DFT results

Task: estimate the LAK on r2SCAN geometries result for an O atom (bonded to 2 In and 1 Ga; 2.86 Å from the defect) at an O vacancy holding two H (charge 0; as two H on metals; the missing O was bonded to 2 In and 1 Ga; nearest metals In at 2.0 Å, Ga at 2.0 Å, In at 2.9 Å, Ga at 3.6 Å and Ga at 3.9 Å) in amorphous form of InGaZnO$_4$ (remark: such values missed their lab check; a learned potential made the glass; includes a lasting rearrangement of the glass).
Answer: nuclear quadrupole coupling constant C_Q of ¹⁷O 4.69 MHz

Task: estimate the r2SCAN result for an O atom (bonded to 2 In and 1 Ga; 2.96 Å from the defect) at interstitial H (charge -1; as a hydroxyl; nearest metals In at 2.6 Å, Ga at 2.6 Å, In at 2.8 Å, In at 2.8 Å and In at 3.1 Å) in a-In-Ga-O (cation ratio In:Ga = 3:1) (remark: such values missed their lab check; a learned potential made the glass; it may ionize in a larger cell; metals trap two of the electrons, and in HSE06 such forms are almost never as stable as charge +1; includes a lasting rearrangement of the glass; the sign means little, as η is near 1).
Answer: nuclear quadrupole coupling constant C_Q of ¹⁷O -3.68 MHz and EFG asymmetry parameter η 0.94